DFT results

compound & space group & functional & remark & CdZrO$_{3}$–CdHfO$_{3}$ mixing energy (R32 endmembers as reference) [meV atom⁻¹] \\
\hline
ordered CdHf$_{0.5}$Zr$_{0.5}$O$_{3}$ & R3 & WC & doubtful: it includes the strain energy of another functional's geometry & 0.007 \\